DFT results

According to optB88-vdW//rev-vdW-DF2, AlH3–N(CH3)3 bond cleavage in adsorbed AlH3(N(CH3)3) on Rh(111) precovered by 9.9 F/nm², giving AlH3* + N(CH3)3* (surface cell area 1.01 nm²) (remark: the same calculation in rev-vdW-DF2 missed its lab check on clean surfaces' barriers; an adsorbed state may be short-lived; it may split as it lands) has an activation barrier from the adsorbed reactant of 2.27 eV.
According to optB88-vdW//rev-vdW-DF2, the reaction Si2Cl6* → SiCl2SiCl3* + Cl* on Si-terminated CoSi2(111) precovered with 0.7 iPr-dad per nm² (1.49 nm² cell, iPr-dad: 1,4-diisopropyl-1,4-diazabutadiene) (remark: the same calculation in rev-vdW-DF2 missed its lab check on clean surfaces' barriers) has an activation barrier from the adsorbed reactant of 0.89 eV and an energy of the transition state relative to the gas-phase reactant of -0.02 eV.
At the optB88-vdW//rev-vdW-DF2 level, N2H4* dissociation to 2 NH2* on Mo(110) pre-covered with 5.3 Cl atoms/nm² (simulation cell of 1.12 nm² in the surface plane) (remark: the same calculation in rev-vdW-DF2 missed its lab check on clean surfaces' barriers; the layer rearranges into a higher form than its reference, and a lower one may exist) shows an activation barrier from the adsorbed reactant of 0.24 eV, a reverse activation barrier from the separately adsorbed products of 2.53 eV and an energy of the transition state less that on the clean surface, both relative to the gas of 0.22 eV.
According to optB88-vdW//rev-vdW-DF2, the reaction C2H5* → C2H4* + H* on Al-terminated Ni2Al3(10-11) (remark: the same calculation in rev-vdW-DF2 missed its lab check) has an activation barrier from the adsorbed reactant of 1.23 eV.
According to r2SCAN+rVV10//rev-vdW-DF2, the decomposition of chemisorbed or physisorbed Ru(OH) to surface-bound RuO and H on Al/Ru-terminated RuAl(110) (remark: the same calculation in rev-vdW-DF2 missed its lab check; the slab's lower magnetic state isn't used) has an activation barrier from the adsorbed reactant of 1.12 eV.
According to r2SCAN+rVV10//rev-vdW-DF2, the reaction SiH3CH3* → SiH2CH3* + H* on Co/Si-terminated CoSi(100) precovered with 1.9 (Cp) per nm² (surface cell area 1.56 nm²) (remark: the same calculation in rev-vdW-DF2 missed its lab check on clean surfaces' barriers; it may split as it lands; the slab's lower magnetic state isn't used) has an activation barrier from the adsorbed reactant of 0.15 eV.
According to optB88-vdW//rev-vdW-DF2, the reaction Hf(CH3O)(MeCp)2(CH3)(NH3)* → Hf(CH3O)(MeCp)2(CH3)* + NH3* on Hf/N-terminated HfN(100) (remark: the same calculation in rev-vdW-DF2 missed its lab check; the barrier may be far too high, as the path may not begin at the reactant's lowest pose; only an estimate, as no saddle converged) has an activation barrier from the adsorbed reactant of 1.18 eV.
At the r2SCAN+rVV10//rev-vdW-DF2 level, SiI2N(CH3)2* → SiIN(CH3)2* + I* on the Sc/Si-terminated ScSi(010) surface (lattice constants c < a < b) (remark: the same calculation in rev-vdW-DF2 missed its lab check; the saddle is mainly another motion than the bond's breaking; a reactant or product has no intact minimum) shows an activation barrier from the adsorbed reactant of 0.05 eV.
According to optB88-vdW//rev-vdW-DF2, the reaction Ru(tmm)(CO)3* → Ru(CH2C(CH)CH2)(CO)3* + H* on Ru(10-15) precovered with 8.9 NH per nm² (1.69 nm² cell, tmm: trimethylenemethane) (remark: the same calculation in rev-vdW-DF2 missed its lab check on clean surfaces' barriers) has an activation barrier from the adsorbed reactant of 1.18 eV, an energy of the transition state relative to the gas-phase reactant of -0.66 eV and an energy of the transition state less that on the clean surface, both relative to the gas of 3.10 eV.
According to RPBE//rev-vdW-DF2, the CF3C(O)CC(CF3)O* → CF2C(O)CC(CF3)O* + F* step on the (001) face of Al/Cu-terminated η2-CuAl, indexed with b < c < a has an activation barrier from the adsorbed reactant of 0.38 eV.
According to optB88-vdW//rev-vdW-DF2, the reaction SiBr3CH3* → SiBr3* + CH3* on Si-terminated HfSi(210) (axes b < c < a) (remark: the same calculation in rev-vdW-DF2 missed its lab check; the path may rise further; only an estimate, as no saddle converged; further bonds break past the saddle) has an activation barrier from the adsorbed reactant of 0.10 eV and an energy of the transition state relative to the gas-phase reactant of -0.88 eV.
According to RPBE//rev-vdW-DF2, adsorbed CHOH splitting into adsorbed CH and OH on tetragonal MoSi2(110) with Mo/Si termination has an activation barrier from the adsorbed reactant of 0.10 eV.